Simulation summary

According to rSCAN, Ba substituting for Cs in tetragonal CsO2 [I4/mmm] (1 in 8) (remark: doubtful) has an average DOS within approximately ±0.4 eV of the Fermi level of 1.188 states/eV per atom. At the MACE-MPA-0+D3(BJ) (machine-learned potential) level, monoclinic hafnium titanate [P2₁/c] shows a volume per atom of 11 A^3/atom. According to DFT-r2SCAN, a neutral gallium vacancy (V_Ga) in hexagonal YGa₂ [P6/mmm] (24-site supercell) has an average nearest-neighbor outward relaxation at the defect site of -0.210 Å and a maximum host-atom displacement of 0.210 Å. According to PBE0@PBE, the (0001) facet of β-trisilicon tetranitride (7.3 Å thick) has a conduction band minimum below the vacuum level of 3.0 eV. When Si3N4 (amorphous) is measured, the electron affinity is 2 eV. According to DFT-r2SCAN, a zinc atom occupying an aluminum lattice site (Zn_Al) in orthorhombic aluminum orthotantalate [Cmmm] (1 in every 4 substituted) has a lattice parameter a of 6.409 Å, a b-axis lattice constant of 6.571 Å, a c-axis length of 3.018 Å, a mean distance between the dopant and its 6 nearest neighbours of 2.067 Å and a relative change in volume per atom of 2.523 %. According to DFT-PBEsol, neutral nitrogen on the carbon site (N_C) in orthorhombic Ti₂CN [Pmmn] (pure-element reservoirs, 32-atom supercell) has a formation energy E_f of -2.0 eV. According to DFT (LDA), Y2LuScTa4O16 [C2] has a volume per atom of 11 A^3/atom. According to PBE+D3(BJ), Cd4SO3 [P-43m] has a ΔE_f of -0.9 eV atom⁻¹.